Simulation summary

Calculations on Hg2ZnS3 [Cmc2_1] with r2SCAN yield an electron mass (along a) of 0.093 m_e, an electron mass (along b) of 0.094 m_e and an electron mass (along c) of 0.095 m_e.
Calculations on Cs2BeTe2 [Ibam] with r2SCAN+rVV10 shifted to the HSE06 gap yield an onset of direct absorption at 1 per μm of 3.40 eV, a theoretical onset above band gap of 0.14 eV, an onset of direct absorption at 10 per μm of 3.81 eV, a direct absorption at 589 nm of 0.00 per μm and an efficiency of an ideal solar cell 0.5 μm thick by direct absorption of 1.6 %.
With r2SCAN+U, we obtain for LiMn2(P2O7)2 [P1] an other spins edge below the valence band top of 0.79 eV and an other spins edge above the conduction band bottom of 1.67 eV.
Calculations on La2YNi2 [P4/mbm] with r2SCAN yield a permittivity at 633 nm (ε1) of -8.3 and a permittivity at 633 nm (ε2) of 25.
With r2SCAN, we obtain for Sc5Ni2Ru [I4/mcm] an electrons per atom (filled shells, Sc 3d) of 1.8, a band centre from the Fermi level (filled shells, Sc 3d) of -1.79 eV, an electrons per atom (filled shells, Ni 3d) of 8.9, a band centre from the Fermi level (filled shells, Ni 3d) of -2.22 eV, an electrons per atom (filled shells, Ru 4d) of 7.7 and a band centre from the Fermi level (filled shells, Ru 4d) of -2.14 eV.
Calculations on Mg2Sn2As3P [C2] with r2SCAN+rVV10 yield an electron mass (at 10° from a) of 0.11 m_e, an electron mass (along b) of 0.12 m_e and an electron mass (at 10° from the normal to the ab plane) of 0.13 m_e.
With r2SCAN, we obtain for La2WO6 [P2/c] a hole mass (along b) of 2.9 m_e, a hole mass (at 22° from a) of 7.1 m_e and a hole mass (at 2° from [101]) of 12 m_e.
Calculations on Sr5Sn4 [C2/m] with r2SCAN yield a mean Bader charge (Sr) of 1.31 e and a mean Bader charge (Sn) of -1.63 e.
Calculations on La5In2Sb [I4/mcm] with r2SCAN yield a formation energy of -0.7 eV/atom.
Calculations on AgAu4Zn [C2/m] with r2SCAN yield a bulk modulus of 138 GPa.
With r2SCAN+U, we obtain for SrAcCoO4 [Ama2] a sizes of spin moments (with spin-orbit coupling, Co) of 2.02 μB and a net spin moment (with spin-orbit coupling) of 2.00 μB per formula unit.
Calculations on LaMgZn2In [I-4m2] with r2SCAN (remark: metallic, and in good metals electrons carry most of the heat) yield an electronic thermal conductivity by Wiedemann Franz at 300 K of 34 W/(m K), a bulk over shear modulus of 1.50, a longitudinal sound speed of 4.44 km/s, a transverse sound speed of 2.64 km/s, a mean sound speed of 2.92 km/s, a Debye temperature of 308 K and a minimum lattice thermal conductivity of 0.68 W/(m K).
Calculations on Cs3NdHo2Se6 [C2/m] with HSE06 (remark: 4f levels left out) yield a theoretical band gap of 2.6 eV.
Calculations on CuMgMn4O8 [P1] with r2SCAN+U yield a formation energy of -2.0 eV/atom.
With r2SCAN, we obtain for TiAu3Al [Pm-3m] a states at the Fermi level per eV per atom of its element (Ti 3d) of 1.79, a states at the Fermi level per eV per atom of its element (Au 5d) of 0.13 and a states at the Fermi level per eV per atom of its element (Al 3p) of 0.37.
Calculations on LiRhGeO4 [Imma] with r2SCAN yield a mean Bader basin volume (Li) of 3.3 Å³, a mean Bader basin volume (Rh) of 12.2 Å³, a mean Bader basin volume (Ge) of 6.3 Å³ and a mean Bader basin volume (O) of 12.7 Å³.
With HSE06, we obtain for BaCrF5 [P2_12_12_1] a sizes of the largest moments within atomic spheres (Cr) of 2.40 μB.
Calculations on Sr2LaInSe4 [P2/m] with HSE06 yield a theoretical band gap of 0.5 eV.
With r2SCAN+U, we obtain for Li8Mn2Pd2O11 [P1] a mean Bader charge (Li) of 0.90 e, a mean Bader charge (Mn) of 1.91 e, a mean Bader charge (Pd) of 1.12 e and a mean Bader charge (O) of -1.21 e.
With r2SCAN, we obtain for Y5Ni2Pt [I4/mcm] an electrons per atom (filled shells, Y 4d) of 2.1, a band centre from the Fermi level (filled shells, Y 4d) of -1.85 eV, an electrons per atom (filled shells, Ni 3d) of 8.9, a band centre from the Fermi level (filled shells, Ni 3d) of -2.00 eV, an electrons per atom (filled shells, Pt 5d) of 9.0 and a band centre from the Fermi level (filled shells, Pt 5d) of -3.65 eV.
With r2SCAN, we obtain for ordered Ba2.5Sr0.5Zn2 [P4/mmm] a formation energy of -0.1 eV/atom.
With r2SCAN, we obtain for BaPdUO6 [P-31c] a mean electron effective mass of 7.70 m_e.
Calculations on Cs3Co(NO2)6 [Fm-3] with r2SCAN+U yield a bulk modulus of 20 GPa.
With r2SCAN+U, we obtain for LaMnF7 [P2_1/c] an electrons per atom (filled shells, La 5d) of 0.8, a band centre from the valence band top (filled shells, La 5d) of -2.19 eV, an electrons per atom (filled shells, La 4f) of 0.2, a band centre from the valence band top (filled shells, La 4f) of -1.37 eV, an electrons per atom (filled shells, Mn 3d) of 4.5 and a band centre from the valence band top (filled shells, Mn 3d) of -3.32 eV.
Calculations on KNa2BiI6 [C2] with r2SCAN+rVV10 yield a volume of 40 Å³/atom.
Calculations on V2Pd9In [P4/mmm] with r2SCAN yield a field gradient Vzz (V) of -2.07 ×10²¹ V/m², a field gradient's asymmetry (V) of 0.00, a quadrupole coupling size (V) of 2.61 MHz, a highest NQR line (V) of 0.559 MHz, a field gradient Vzz (In) of 2.21 ×10²¹ V/m² and a field gradient's asymmetry (In) of 0.00.
With r2SCAN, we obtain for InGa2 [Cmmm] a mean Bader basin volume (In) of 22.9 Å³ and a mean Bader basin volume (Ga) of 19.8 Å³.
With r2SCAN, we obtain for BaNi3Ag2 [P6/mmm] a quadrupole coupling size (Ni) of 6.26 MHz, a highest NQR line (Ni) of 3.30 MHz, a field gradient Vzz (Ag) of -14.5 ×10²¹ V/m² and a field gradient's asymmetry (Ag) of 0.00.
With r2SCAN, we obtain for Sc3Ru3Sn2Si [P-62m] a bulk modulus of 134 GPa.
With r2SCAN+rVV10, we obtain for cesium bismuth bromide perovskite a band centre from the valence band top (filled shells, Br 4p) of -1.58 eV.
With r2SCAN+U, we obtain for trigonal Fe3B7O13Cl boracite an electrons per atom (filled shells, Fe 3d) of 6.2, a band centre from the valence band top (filled shells, Fe 3d) of -3.33 eV, an electrons per atom (filled shells, B 2p) of 1.1, a band centre from the valence band top (filled shells, B 2p) of -6.99 eV, an electrons per atom (filled shells, O 2p) of 5.0 and a band centre from the valence band top (filled shells, O 2p) of -4.80 eV.
With r2SCAN, we obtain for CaZnAl3 [I-4m2] a volume of 20 Å³/atom.